## Ag₂Mo (Immm, #71)
LDA results
density of states N(E) averaged over approximately EF ± 0.2 eV: 1.191 states/eV per atom
average Fermi velocity: 2.868 10⁵ m/s
spin polarisation of the electronic states near the Fermi level: 21.62 %

## W2Co3Ag3 (Amm2), +1.5% shear strain between [100] and [001]
PBEsol results
density of states N(E) averaged over approximately EF ± 0.2 eV: 1.021 states/eV per atom
ΔE vs. the undeformed cell: 0.529 meV atom⁻¹
shear stress component: 0.796 GPa

## Al₄CoRh₂Ir (R3̄m, #166)
r2SCAN results
density of states N(E) averaged over approximately EF ± 0.2 eV: 0.363 states/eV per atom

## AlCo₃Mn₂ (Cmmm, #65), -1% [001] uniaxial strain
PBEsol results
density of states N(E) averaged over approximately EF ± 0.2 eV: 0.446 states/eV per atom
spin polarisation of the electronic states near the Fermi level: 89.11 %
largest local magnetic moment (spin contribution): 2.644 μ_B
ΔE vs. the undeformed cell: 0.718 meV atom⁻¹
uniaxial stress (tension positive): -1.926 GPa

## PdTlF₃ (Pm3̄m, #221)
BLYP results
density of states N(E) averaged over approximately EF ± 0.2 eV: 0.325 states/eV per atom
Hill shear modulus: 18.36 GPa
polycrystalline Young's modulus (Hill): 50.27 GPa
elastic stiffness constant C11: 98.48 GPa
elastic stiffness constant C12: 46.72 GPa
elastic stiffness constant C44: 14.55 GPa

## Pt₂SnS₂Se₄ (P3m1, #156), +0.75% [0001] uniaxial strain
LDA results
density of states N(E) averaged over approximately EF ± 0.2 eV: 0.113 states/eV per atom

## HgSn₂SeTe₂ (Imm2, #44)
PBEsol results
density of states N(E) averaged over approximately EF ± 0.2 eV: 0.418 states/eV per atom

## Ga₃Rh₂Fe (P4/mmm, #123)
PBEsol results
density of states N(E) averaged over approximately EF ± 0.2 eV: 0.444 states/eV per atom
Hill shear modulus: 95.97 GPa
polycrystalline Young's modulus (Hill): 250.0 GPa
elastic stiffness constant C11: 324.1 GPa
elastic stiffness constant C12: 152.6 GPa
elastic stiffness constant C13: 153.8 GPa

## ZnPbS₂ (P4/mmm, #123), keeping the PbZnSe₂ lattice
PBEsol results
density of states N(E) averaged over approximately EF ± 0.2 eV: 0.212 states/eV per atom
average Fermi velocity: 6.679 10⁵ m/s

## FeMg6Ge2 (P-62m)
AM05 results
density of states N(E) averaged over approximately EF ± 0.2 eV: 0.459 states/eV per atom
spin polarisation of the electronic states near the Fermi level: -17.79 %
largest local magnetic moment (spin contribution): 1.936 μ_B

## NiGe (I4/mmm, #139)
PBEsol results
density of states N(E) averaged over approximately EF ± 0.2 eV: 0.474 states/eV per atom
average Fermi velocity: 5.616 10⁵ m/s
energy relative to the P213 phase: 5.81 meV atom⁻¹

## Nb2Ni2Zn3 (C2/m), +2% uniaxial strain along [010]
MS-PBEl results
density of states N(E) averaged over approximately EF ± 0.2 eV: 0.624 states/eV per atom

## SrNiSn3 (I4mm)
HSE06 results
density of states N(E) averaged over approximately EF ± 0.2 eV: 0.267 states/eV per atom

## Zr₅Se₄ (I4/m, #87)
HSE06 results
density of states N(E) averaged over approximately EF ± 0.2 eV: 0.533 states/eV per atom

## PbGaZn₄Ag₂Ba₂ (C2, #5)
PBEsol results
density of states N(E) averaged over approximately EF ± 0.2 eV: 0.476 states/eV per atom

## ReNb₈ (I4/mmm, #139)
LDA results
density of states N(E) averaged over approximately EF ± 0.2 eV: 1.153 states/eV per atom

## Hg₂PbSe₂Te (P3m1, #156)
PBEsol results
density of states N(E) averaged over approximately EF ± 0.2 eV: 0.256 states/eV per atom

## Zn₄CuIr₃La₂ (P4̄m2, #115)
optPBE-vdW results
remark: doubtful
density of states N(E) averaged over approximately EF ± 0.2 eV: 0.399 states/eV per atom

## AlCu₂Ta (P6₃/mmc, #194)
PBEsol results
density of states N(E) averaged over approximately EF ± 0.2 eV: 0.271 states/eV per atom

## Pd6AuCu (P4/mmm), +2.4% uniaxial strain along [001], other dimensions held
HSE06 results
density of states N(E) averaged over approximately EF ± 0.2 eV: 0.776 states/eV per atom

## RhHf (P4/mmm, #123), keeping the TiRh lattice
HSE06 results
density of states N(E) averaged over approximately EF ± 0.2 eV: 0.661 states/eV per atom
average Fermi velocity: 6.368 10⁵ m/s
Hill shear modulus: 75.92 GPa
polycrystalline Young's modulus (Hill): 212.7 GPa
elastic stiffness constant C11: 452.2 GPa
elastic stiffness constant C12: 270.9 GPa

## Ru₅NbGe₄ (P4/mmm, #123)
LAK results
density of states N(E) averaged over approximately EF ± 0.2 eV: 0.418 states/eV per atom

## NbSrO₃ (Pm3̄m, #221), keeping the SrRuO₃ lattice
rSCAN results
density of states N(E) averaged over approximately EF ± 0.2 eV: 0.221 states/eV per atom

## AlPd₃Mn₂ (P4mm, #99)
r2SCAN results
density of states N(E) averaged over approximately EF ± 0.2 eV: 0.435 states/eV per atom
spin polarisation of the electronic states near the Fermi level: -40.58 %
largest local magnetic moment (spin contribution): 4.108 μ_B